Computed values

Within PET-OMat-S (machine-learned potential), Al8NP7 (P-4m2) (remark: without LO-TO splitting) is found to have a highest Γ-point phonon frequency of 521 cm^-1.
LaNiAl (P4/nmm) was studied in DFT-PBEsol, where its density of states N(E) averaged over approximately E_F ± 0.2 eV equals 0.672 states/eV per atom, its intraband plasma frequency ω_p (isotropic average) equals 3.936 eV, its Drude ħω_p (ab-plane component) equals 3.835 eV, its c-axis Drude plasma frequency equals 4.129 eV, its mean ρ_0 × λ over crystal directions equals 14.23 10⁻¹⁶ Ω m² and its product of resistivity and electron mean free path in the ab plane equals 14.17 10⁻¹⁶ Ω m².
Ba2RuRhGe2 (P-4m2) (+1% uniaxial strain along [100], other dimensions held) was studied in hybrid DFT (HSE06), where its density of states N(E) averaged over approximately E_F ± 0.2 eV equals 0.709 states/eV per atom, its E(ε) − E(0) equals 1.085 meV per atom and its uniaxial normal stress (compression negative) equals 1.148 GPa.
TaNbAsP3 (P1) was studied in hybrid DFT (HSE06), where its volume per atom equals 16.3 A^3/atom.